Simulation summary

[transition-state theory on r²SCAN+rVV10] a-MoO₃ with 4.1 OH/nm² (Mo native oxide model), reaction O-H* + HfCp2Me2 → O-Hf(C5H5)Me2* + CpH (HfCp2Me2 = bis(cyclopentadienyl)dimethylhafnium), 1.46 nm² slab cell, gas phase at 10 Pa (remark: this method missed its lab check on sticking probabilities; an upper limit; from a constrained structure, not a true saddle; one patch of a glass that a learned potential made; with estimated vibrations): log10(ν / s⁻¹) of the reaction out of the adsorbed state at 250 °C = 12.3, log k (base 10, k in s⁻¹) for the surface reaction from the adsorbed state at 250 °C = 1.7
[transition-state theory on r²SCAN+rVV10] clean Ru(0001) surface, reaction EtSH → C2H5S* + H* (by C-H scission; EtSH = ethanethiol), 1.01 nm² slab cell, gas phase at 10 Pa (remark: this method missed its lab check on sticking probabilities; a lower path may exist; with estimated vibrations): log10(ν / s⁻¹) of the reaction out of the adsorbed state at 250 °C = 12.5, log k (base 10, k in s⁻¹) for the surface reaction from the adsorbed state at 250 °C = 7.9
[transition-state theory on r²SCAN+rVV10] methylated a-SiO₂ representing SiOCH, with surface densities of 2.8 nm⁻² for Si-CH₃ and 1.4 nm⁻² for OH, reaction [C4H12NSi]* + RuCpEt(CO)2 → [C4H12NSi]Ru(C5H5)Et(CO)* + CO (RuCpEt(CO)2 = dicarbonyl(cyclopentadienyl)(ethyl)ruthenium) at a full inhibitor layer of bis(dimethylamino)dimethylsilane (bound by SiMe2(NMe2)2 + H* → SiC4H12N* + C2H7N; 0.7 per nm²), 1.45 nm² slab cell, gas phase at 10 Pa (remark: not checked against measurements; from a constrained structure, not a true saddle; one patch of a glass that a learned potential made; the slab may have a lower form; with estimated vibrations): log10(ν / s⁻¹) of the reaction out of the adsorbed state at 250 °C = 12.4, log k (base 10, k in s⁻¹) for the surface reaction from the adsorbed state at 250 °C = -11.2
[transition-state theory on r²SCAN+rVV10] amorphous Al₂O₃ with 7.2 OH/nm², reaction Hthd → thd* + H* (by O-H scission; Hthd = 2,2,6,6-tetramethyl-3,5-heptanedione (enol)), 2.22 nm² slab cell, gas phase at 10 Pa (remark: this method missed its lab check on sticking probabilities; one patch of a glass that a learned potential made; the slab has a lower form; with estimated vibrations): log10(ν / s⁻¹) of the reaction out of the adsorbed state at 250 °C = 12.1, log k (base 10, k in s⁻¹) for the surface reaction from the adsorbed state at 250 °C = 4.4
[transition-state theory on r²SCAN+rVV10] H-terminated Si(100)-(2×1), one H per surface dimer atom, reaction Si-H* + HfCp(NMe2)3 → Si-NMe2* + HfH(C5H5)(NMe2)2 (HfCp(NMe2)3 = (cyclopentadienyl)tris(dimethylamido)hafnium), 1.18 nm² slab cell, gas phase at 10 Pa (remark: this method missed its lab check on sticking probabilities; a lower path may exist; with estimated vibrations): log10(ν / s⁻¹) of the reaction out of the adsorbed state at 250 °C = 12.8, log k (base 10, k in s⁻¹) for the surface reaction from the adsorbed state at 250 °C = 1.7
[transition-state theory on r²SCAN+rVV10] amorphous Si3N4 with 4.3 NH2 and 4.3 NH per nm², reaction N-H* + MoO2Cl2 → N-MoO2Cl* + HCl at a full inhibitor layer of benzotriazole (bound by benzotriazole + NH2* → C6H4N3* + NH3; 3.4 per nm²), less one molecule per cell,, 1.16 nm² cell, gas at 10 Pa (remark: not checked against measurements; its edge-sharing tetrahedra may be unusually reactive; one patch of a glass that a learned potential made; the slab has a lower form; with estimated vibrations): log10(ν / s⁻¹) of the reaction out of the adsorbed state at 400 °C = 13.2, log k (base 10, k in s⁻¹) for the surface reaction from the adsorbed state at 400 °C = 1.1
[transition-state theory on r²SCAN+rVV10] amorphous TiO₂ with 4.1 OH/nm², reaction Hf(NO3)4 → Hf(NO3)3* + NO3*, 1.46 nm² slab cell, gas phase at 10 Pa (remark: this method missed its lab check on sticking probabilities; a lower path may exist; one patch of a glass that a learned potential made): log10(ν / s⁻¹) of the reaction out of the adsorbed state at 250 °C = 12.7, log k (base 10, k in s⁻¹) for the surface reaction from the adsorbed state at 250 °C = 5.5
[transition-state theory on r²SCAN+rVV10] bare TiN(100) surface, reaction ZrCl4 → ZrCl3* + Cl* at a full inhibitor layer of butanethiol (bound by BuSH → C4H9S* + ½ H2; 5.6 per nm²), 1.78 nm² slab cell, gas phase at 10 Pa (remark: not checked against measurements; from a constrained structure, not a true saddle; other bonds change too; the inhibitors move aside, over an unknown barrier; the reference layer relaxed to a lower form; the top may be a constrained point on the way into the layer; with estimated vibrations): log10(ν / s⁻¹) of the reaction out of the adsorbed state at 250 °C = 12.5, log k (base 10, k in s⁻¹) for the surface reaction from the adsorbed state at 250 °C = -15.7
[transition-state theory on r²SCAN+rVV10] amorphous HfO₂ with 6.7 OH/nm², reaction HfCl4 → HfCl3* + Cl* at a full inhibitor layer of butanethiol (bound by BuSH + OH* → C4H9S* + H2O; 3.3 per nm²), less one molecule per cell,, 1.19 nm² slab cell, gas phase at 10 Pa (remark: not checked against measurements; one patch of a glass that a learned potential made; with estimated vibrations): log10(ν / s⁻¹) of the reaction out of the adsorbed state at 250 °C = 11.6, log k (base 10, k in s⁻¹) for the surface reaction from the adsorbed state at 250 °C = 3.9
[transition-state theory on r²SCAN+rVV10] clean W(110) surface, reaction MeSO3H → CH3O3S* + H* (by C-H scission; MeSO3H = methanesulfonic acid), 1.13 nm² slab cell, gas phase at 10 Pa (remark: this method missed its lab check on sticking probabilities; a lower path may exist; a lower, reacted state exists; with estimated vibrations): log10(ν / s⁻¹) of the reaction out of the adsorbed state at 250 °C = 12.2, log k (base 10, k in s⁻¹) for the surface reaction from the adsorbed state at 250 °C = 7.0
[transition-state theory on r²SCAN+rVV10] wurtzite CoO(0001) with 5.7 bridging OH per nm² (a model of native cobalt oxide), reaction O-H* + Ru(EtCp)2 → O-Ru(EtCp)* + EtCpH (Ru(EtCp)2 = bis(ethylcyclopentadienyl)ruthenium), 1.40 nm² slab cell, gas phase at 10 Pa (remark: this method missed its lab check on sticking probabilities): log10(ν / s⁻¹) of the reaction out of the adsorbed state at 250 °C = 12.6, log k (base 10, k in s⁻¹) for the surface reaction from the adsorbed state at 250 °C = -4.0
[transition-state theory on r²SCAN+rVV10] clean Mo(110) surface, reaction Mo(CO)6 → Mo(CO)6* (between the inhibitors) at a full inhibitor layer of 2,2,6,6-tetramethyl-3,5-heptanedione (enol) (bound by Hthd → C11H19O2* + ½ H2; 1.3 per nm²), 1.54 nm² slab cell, gas phase at 10 Pa (remark: not checked against measurements; from a constrained structure, not a true saddle; the top may be a constrained point on the way into the layer; with estimated vibrations): log10(ν / s⁻¹) of the reaction out of the adsorbed state at 250 °C = 13.5, log k (base 10, k in s⁻¹) for the surface reaction from the adsorbed state at 250 °C = 11.9
[transition-state theory on r²SCAN+rVV10] clean Cu(111) surface, reaction Ru(dmbd)(CO)3 → Ru(CO)3* + dmbd* (Ru(dmbd)(CO)3 = tricarbonyl(2,3-dimethylbutadiene)ruthenium) at a full inhibitor layer of butylphosphonic acid (bound by BuPO3H2 → PC4H10O3* + ½ H2; 5.4 per nm²), less one molecule per cell,, 1.48 nm² slab cell, gas phase at 10 Pa (remark: not checked against measurements; a surface atom is drawn up, over an unknown barrier; from a constrained structure, not a true saddle; the inhibitors move aside, over an unknown barrier; the reference layer relaxed to a lower form; with estimated vibrations): log10(ν / s⁻¹) of the reaction out of the adsorbed state at 250 °C = 11.1, log k (base 10, k in s⁻¹) for the surface reaction from the adsorbed state at 250 °C = -27.8
[transition-state theory on r²SCAN+rVV10] hydroxylated hexagonal La2O3(0001), with 10.0 OH per nm², reaction aniline → NHPh* + H* (by N-H scission), 1.20 nm² cell, gas at 10 Pa (remark: this method missed its lab check on sticking probabilities; includes a rearrangement of the surface; the slab has a lower form; the surface has many forms, and lower ones may exist; with estimated vibrations): log10(ν / s⁻¹) of the reaction out of the adsorbed state at 250 °C = 12.6, log k (base 10, k in s⁻¹) for the surface reaction from the adsorbed state at 250 °C = 10.2
[transition-state theory on r²SCAN+rVV10] clean Pt(111) surface, reaction HfCp2Me2 → Hf(C5H5)2Me* + Me* (HfCp2Me2 = bis(cyclopentadienyl)dimethylhafnium), 1.07 nm² slab cell, gas phase at 10 Pa (remark: this method missed its lab check on sticking probabilities; a lower path may exist; a lower, reacted state exists; its electronic state is in doubt; with estimated vibrations): log10(ν / s⁻¹) of the reaction out of the adsorbed state at 250 °C = 13.1, log k (base 10, k in s⁻¹) for the surface reaction from the adsorbed state at 250 °C = 11.6
[transition-state theory on r²SCAN+rVV10] amorphous Si₂N₂O substrate exposing 1.7 NH₂, 3.4 OH and 3.4 NH sites per square nanometer, reaction N-H* + GeH4 → N-GeH3* + H2, 1.18 nm² slab cell, gas phase at 10 Pa (remark: this method missed its lab check on sticking probabilities; its edge-sharing tetrahedra may be unusually reactive; one patch of a glass that a learned potential made; the slab has a lower form; with estimated vibrations): log10(ν / s⁻¹) of the reaction out of the adsorbed state at 250 °C = 10.8, log k (base 10, k in s⁻¹) for the surface reaction from the adsorbed state at 250 °C = -6.4
[transition-state theory on r²SCAN+rVV10] Cu₂O(100) model of the Cu native oxide, with 5.6 bridging OH sites per nm², reaction O-H* + Ru(cymene)(chd) → O-Ru(chd)(cymene·H)* (Ru(cymene)(chd) = (1,3-cyclohexadiene)(p-cymene)ruthenium), 1.43 nm² slab cell, gas phase at 10 Pa (remark: this method missed its lab check on sticking probabilities; a lower path may exist; crowded by its periodic images; with estimated vibrations): log10(ν / s⁻¹) of the reaction out of the adsorbed state at 250 °C = 11.2, log k (base 10, k in s⁻¹) for the surface reaction from the adsorbed state at 250 °C = -5.9
[transition-state theory on r²SCAN+rVV10] clean Co(0001) surface, reaction Ta(NMe2)5 → Ta(NMe2)4* + NMe2* (Ta(NMe2)5 = pentakis(dimethylamido)tantalum), 0.84 nm² slab cell, gas phase at 10 Pa (remark: this method missed its lab check on sticking probabilities; crowded by its periodic images; with estimated vibrations): log10(ν / s⁻¹) of the reaction out of the adsorbed state at 250 °C = 8.9, log k (base 10, k in s⁻¹) for the surface reaction from the adsorbed state at 250 °C = 3.6
[transition-state theory on r²SCAN+rVV10] amorphous Ta₂O₅ with 4.7 OH/nm², reaction O-H* + Hf(NMe2)4 → O-Hf(NMe2)3* + HNMe2 (Hf(NMe2)4 = tetrakis(dimethylamido)hafnium) at a full inhibitor layer of (dimethylamino)trimethylsilane (bound by SiMe3(NMe2) + H* → SiC3H9* + C2H7N; 3.9 per nm²), 1.27 nm² slab cell, gas phase at 10 Pa (remark: not checked against measurements; from a constrained structure, not a true saddle; one patch of a glass that a learned potential made; the slab has a lower form; with estimated vibrations): log10(ν / s⁻¹) of the reaction out of the adsorbed state at 250 °C = 8.5, log k (base 10, k in s⁻¹) for the surface reaction from the adsorbed state at 250 °C = -43.6